Computed values

Crystal	Case	Theory	Formation energy per atom [eV per atom]
δ-gallium(II) selenide	two-dimensional crystal, thickness 1 layer	PBE+D4	-0.49